rev-vdW-DF2 gives O-precovered Ru(0001) (3.9 O per nm²) with adsorbed CCHCHCHC(C)CHC (simulation cell of 1.02 nm² in the surface plane) a total net Bader charge summed over the adsorbate atoms of -1.29 e, a work function shift upon adsorption of -0.56 eV and an ω_max of the adsorbate (harmonic) of 3071 cm^-1.
LDA gives Gd–Ce co-doped polar o-phase HfO2 (Pca2_1) with Gd on 6.25% and Ce on 3.12% of cation sites, compensated by vacancies on 1.56% of O sites (σ = 0, Hf29Gd2CeO63 SQS (one configuration), monodomain, direction 1 = longest axis, direction 3 = +P defined from the fluorite structure) (remark: not checked against measurements) an elastic stiffness coefficient c11 (Voigt notation) of 397 GPa, an elastic stiffness coefficient c22 (Voigt notation) of 394 GPa, an elastic stiffness coefficient c33 (Voigt notation) of 388 GPa, an elastic stiffness coefficient c23 (Voigt notation) of 136 GPa, an elastic stiffness coefficient c13 (Voigt notation) of 137 GPa and an elastic stiffness coefficient c12 (Voigt notation) of 165 GPa.
r2SCAN gives a Hf atom (bonded to 5 O at 1.89 to 2.12 Å; 3.5 Å from the defect's centre; 3.4 Å into the amorphous HfO2 from the electrode's outer plane) at La on Hf's site (2.9 Å into the amorphous HfO2 from the electrode's outer plane) in a stack of amorphous HfO2 between TiN(001) electrodes with 5.2 more O per nm² (remark: one small model of the interface; the stack has a lower, rebuilt form; includes a wider rearrangement of the stack; atoms move off their sites) a Hf Bader charge (ground state) of 2.66 e and an electron gain on the core-hole atom in bands within about 1 eV of the Fermi level of 0.04.
rev-vdW-DF2 predicts that an adlayer of BH on W(110) (1.14 nm² cell) has an E_f per adsorbate at 20.2 nm⁻² (average, referenced to BH3(g) and H2(g)) of -1.69 eV and an E_f per adsorbate at 23.7 nm⁻² (average, referenced to BH3(g) and H2(g)) of -1.48 eV.
HSE06 predicts that the (N_O + V_O) complex in monoclinic indium gallium zinc oxide InGaZnO4 [P2/m, no. 10] (Ga and Zn ordered in rows, charge 0, spin 1/2, on the O site with 2 Ga and 2 Zn at a mean 1.99 Å and the O site with 2 Ga and 2 Zn at a mean 2.03 Å, about C1 symmetry, nucleus: N with 2 Ga at 1.86 to 1.92 Å and 2 Zn at 1.98 to 2.00 Å, part of the defect, 3.77 Å from the atom with the most spin) (remark: this charge is never the stable one) has a Np↑ − Np↓ in the atom's PAW sphere of 0.037 electrons.
harmonic transition-state theory on r2SCAN+rVV10//rev-vdW-DF2 predicts that CH3NHCH* → CH3NHC* + H* on Mo(110) (remark: the same calculation in rev-vdW-DF2 missed its lab check on barriers) has a log10 kf(200 °C) in s⁻¹ of 10.4, a log10 kf(300 °C) in s⁻¹ of 10.9, a log10 kf(400 °C) in s⁻¹ of 11.2 and a log10 of the backward rate constant in site⁻¹ s⁻¹ at 300 °C and unit coverages of 4.6.
PBEsol predicts that perovskite CaTiO3 with 1 Al for Ti and 1 Nb for Ti in 8 formula units (lowest arrangement found, stress-free, space group P-1, pseudocubic axes a ≤ b ≤ c, single domain at 0 K and fixed strain) (remark: the same calculation in r2SCAN+rVV10 missed its lab check; a very soft mode makes the permittivity uncertain along one axis; functionals disagree over twofold along one direction; r2SCAN+rVV10 overestimates undoped CaTiO3's permittivity) has an orientationally averaged static dielectric constant of 327, a static relative permittivity along the a axis of 252, a static dielectric tensor component εbb of 327 and a static εr along c of 402.
PBEsol (partly with r2SCAN force constants) + T-matrix and Boltzmann transport gives an Ir_Ga center in gallium nitride GaN (direction-averaged, q = +2, n_def = 1e20 cm⁻³, carrier-phonon scattering not included) (remark: the same calculation in r2SCAN missed its lab check on dopants that give free carriers; the defect's scattering is probably a little low; from a small supercell, whose images affect the defect strongly) a loss of lattice thermal conductivity (LTC) at 300 K of 64 % and an excess thermal resistivity at 300 K of 8.0 m K/kW.
ωB97M-V//ωB97X-D3(BJ) gives the gas-phase dissociative ionization e⁻ + Sn(NCO)4 → Sn(NCO)3⁺ + NCO + 2 e⁻ (remark: not checked against measurements) a thermochemical reaction threshold ΔE(0 K) of 12.12 eV.
RPBE-D3//r2SCAN+rVV10 gives AlMe2Cl adsorbed on α-quartz SiO2(0001) with 9.7 F per nm² (coverage 0.70 per nm², intact) (remark: not checked against measurements; counts from the monomer, though the vapour can be largely dimers; at best metastable, as a reacted form is lower in r2SCAN+rVV10) an adsorption energy (negative if bound) of -0.36 eV.
r2SCAN-D4//ωB97X-D3(BJ) predicts that the gas-phase dissociative electron attachment e⁻ + LiH → Li + H⁻ (remark: not checked against measurements) has a thermochemical reaction threshold ΔE(0 K) of 1.60 eV.
transition-state theory on HSE06-D3(BJ)//r2SCAN+rVV10 with a ωB97M-V cluster correction gives the etch step (*Si)SiCl3 + Cl(g) → *Si• + SiCl4(g) (Cl• breaking the last Si-Si back bond; once the site has reacted with 2 Cl2; Ge in place of one of the site's Si neighbours) on Si(100) 2×1 with both atoms of every dimer bearing one Cl (lateral cell area of 1.18 nm²) (remark: r2SCAN+rVV10 missed its lab check on barriers; a lower path may exist; includes the strain of a crowded layer; semilocal DFT tends to lower or remove radicals' barriers) a lg(k/s⁻¹) at 25 °C, reactant already adsorbed of 0.8, a lg(k/s⁻¹) at 250 °C, reactant already adsorbed of 5.8 and a lg(k/s⁻¹) at 600 °C, reactant already adsorbed of 8.5.
rev-vdW-DF2 gives the C6H6 adsorbate layer on the mixed Mo–N termination of β-Mo2N(001) (simulation cell of 1.62 nm² in the surface plane) a work function at a coverage of 2.5 per nm² of 3.72 eV and an average net Bader charge on each adsorbate at 2.5 nm^-2 of -0.81 e.
RPBE//r2SCAN+rVV10 gives the removal of one surface atom as TaCl(g) on initially bare cubic TaN(100), after adsorbing 10.4 Cl per nm² (0.77 nm² cell) (remark: not checked against measurements; a rebuilt layer, which a real surface needn't reach; an upper bound; r2SCAN+rVV10's magnetism here may be an artefact; the slab may be too thin; the starting surface has a lower form) an energy of removal at the most favourable site found, using surface ligands where any are needed of 5.39 eV.
DD-r2SCAN predicts that the (Al_Hf + H_i) complex in m-HfO2 (spin-polarized, total moment 1 μB at charge state -1 and 0 μB at charge state -2, not the lowest-energy structure but a metastable one at charge state -2) (remark: one charge is never the lowest (negative U); a lower electronic state was found; depends on the cell's size; such values missed their lab check) has a Franck–Condon shift dFC in charge state -1, from the geometry of charge state -2 of 0.89 eV, a HR factor, q = -1, starting at the q = -2 geometry of 26, a 1D effective phonon energy ħΩ, charge -1, -1/-2 CCD of 27 meV, a Franck–Condon shift dFC in charge state -2, from the geometry of charge state -1 of 0.65 eV, a HR factor, q = -2, starting at the q = -1 geometry of 17 and a 1D effective phonon energy ħΩ, charge -2, -1/-2 CCD of 27 meV.
rev-vdW-DF2 gives a pseudomorphic Ni film on Ag(110) (remark: the same calculation in r2SCAN+rVV10 missed its lab check on wetting) a ΔEf (ML 1) per atom vs. unstrained bulk metal, negative for wetting of 1.16 eV, a Δγ = (EML/sub − E_sub − N E_bulk)/A of 1.55 J m⁻² and a ΔE_bury per atom (first ML beneath one substrate layer) of -0.20 eV.
PBEsol on rescaled r2SCAN geometries gives the C-N pair (interstitial C and interstitial N) in Cu [Fm-3m] (108-site supercell) (remark: not checked against measurements) a binding energy of the lowest-energy configuration found (positive = attractive) of 0.122 eV.
HSE06-D3(BJ)//r2SCAN+rVV10 predicts that the reaction hexyne → C6H9* + H* (by C-H scission; hexyne = 3-hexyne) on a-WO3 surface (4.1 OH nm⁻²) representing the native oxide of tungsten (lateral cell area: 1.46 nm²) (remark: r2SCAN+rVV10 missed its lab check on barriers; a lower path may exist; a spin crossing wasn't calculated; its electronic state is in doubt; one patch of a glass that a learned potential made) has a surface reaction barrier starting from the adsorbed state of 1.98 eV and an ETS relative to the separated reactants of 1.14 eV.
DD-PBE0 on HSE06 geometries gives a Cr_Si center in 4H-SiC (4H polytype, charge +1, spin 1/2, on the hexagonal site of Si, about C1 symmetry, nucleus: Cr with 4 C at 1.89 to 1.90 Å, part of the defect and with the most spin) (remark: not checked against measurements) a ⁵³Cr quadrupolar coupling constant CQ of -22.8 MHz.
r2SCAN-D4//ωB97X-D3(BJ) predicts that the addition reaction OsO4 + H2O → OsO3(OH)2 in the gas phase (remark: not checked against measurements) has an enthalpy barrier at 298 K with respect to the free reactants on the singlet potential energy surface of 93.4 kJ/mol.
RPBE on r2SCAN geometries gives an Al_i center in hexagonal Ti3SiC2 [P63/mmc, no. 194] (remark: not checked against measurements; a lower, disordered structure isn't counted; it pushes an atom of Si off its site) a heat of solution of Al from bulk aluminum of 1.47 eV.
LDA gives AlN:Ca,Ge (12.5 and 12.5 cat%, respectively), layered hexagonal structure with the layers fixed flat (zero stress, one Al36Ca6Ge6N48 special quasirandom structure (SQS)) (remark: not checked against measurements) an energy relative to the wurtzite phase of 223.5 meV per formula unit.
r2SCAN predicts that an O atom (bonded to 1 In and 2 Ga at 1.85 to 2.11 Å) in amorphous 2:2:1 indium-gallium-zinc oxide (defect-free, melt-quenched sample 4) (remark: such values missed their lab check; a learned potential made the glass) has a C_Q(¹⁷O) of 3.29 MHz and a quadrupole asymmetry parameter η of 0.87.
r2SCAN gives Ti_In + H near the a-Al2O3/bixbyite-In2O3(001) interface (in bixbyite In2O3, 3.7 Å from interface 1) (remark: one site in one model; not checked against measurements) a passivation energy (negative if exothermic) referenced to molecular H2, for EF at mid-gap in bixbyite In2O3 of -0.72 eV.
ωB97M-V/SMD//B3LYP-D4 gives the aqueous oxidation of the Si-C bond of Si(OH)3-CH3 (a cluster model of a low-k organosilicate) by H2O2 with F⁻ (microsolvated by 3 additional waters, 1 M etchant with its components preassociated, oxidation via a stepwise route) (remark: this method missed its lab check) a complexation free energy at 25 °C (reactant complex minus separated reactants) of 7.0 kJ/mol, a ΔG‡(TS1) vs. separated reactants (Si–O formation + H transfer, 25 °C) of 72.1 kJ/mol, a G(adduct intermediate) − G(separated reactants) at 25 °C of 62.3 kJ/mol and a ΔG(separated reactants → product complex) at 25 °C of -323.8 kJ/mol.
HISS gives a-In-Ga-O (In:Ga = 3:1) containing an F_i defect (site of a threefold-coordinated fluoride anion at charge -1, F bound to In at 2.13 and 2.22 Å and Ga at 2.33 Å, EF at the bottom of the conduction band, ½F2 reference) (remark: a learned potential made the glass; not checked against measurements; one site in one model) a defect formation energy, q = -1 of -3.45 eV.
detailed balance with unit sticking on optB88-vdW//rev-vdW-DF2 predicts that SiH3CH3 on the Ru/Si-terminated CsCl-type RuSi(110) surface (remark: the same calculation in rev-vdW-DF2 missed its lab check on binding energies) has a log10(k_des/s⁻¹) at 200 °C of 1.2, a log10(k_des/s⁻¹) at 300 °C of 3.8 and a log10(k_des/s⁻¹) at 400 °C of 5.6.
ωB97M-V//ωB97X-D3(BJ) predicts that the gas-phase dissociation Ru(CO)3(NCMe)⁻ → Ru(CO)2(NCMe)⁻ + CO (NCMe: acetonitrile) (remark: not checked against measurements) has a D(0 K) of 1.36 eV.
ωB97M-V/SMD//B3LYP-D4 predicts that the fourth intermediate in the aqueous cleavage of the Si-N bond of Si(NH2)3-NHSiH3 (a cluster model of silicon nitride) by HF with HCl (3 further explicit waters, etchant at 1 mol/L, its parts already together, associative path; at this point: adduct) has a bond order (Wiberg) of the Si–N linkage to the departing fragment of 0.51, an IAO net charge q(Si) of the central atom of 1.78 e and a leaving N atom charge (IAO) of -0.98 e.
r2SCAN+rVV10 gives a C atom (bonded to H, 2 C and Co; one of 5 alike) of intact adsorbed CoCp(CO)2 on bare C54-TiSi2(001) (coverage 0.64 per nm²) (remark: the thin slab distorts; the surface is metastable, as it has a lower form; at best metastable, as a reacted form is lower; a bond of the surface opens) a length of the C–H bond of 1.08 Å, a smallest bonded C–C distance of 1.42 Å, a d_max(C–C) of 1.43 Å, a length of the C–Co bond of 2.09 Å and a height relative to the topmost heavy atom of the surface before adsorption of 3.1 Å.
RPBE//rev-vdW-DF2 predicts that an adlayer of acac on Sc/Si-terminated ScSi(010) (axes c < a < b) (1.16 nm² cell, acac: acetylacetonate) (remark: not checked against measurements; lies above a mixture of thinner and denser layers in rev-vdW-DF2) has an average formation energy ΔE_form per adsorbed species at 1.7 adsorbates/nm², with gaseous CH4, H2O and H2 as references of 3.91 eV.
CCSD(T)//PBE0-D3(BJ) predicts that the gas-phase reaction cyclo[C(CH3)(SiH3)CHCHCHCH] → cyclo[C(CH2)CHCHCHCH] + SiH4 (remark: the same calculation in ωB97M-V missed its lab check on main-group barriers) has a single-step activation enthalpy at 298 K of 302.1 kJ/mol.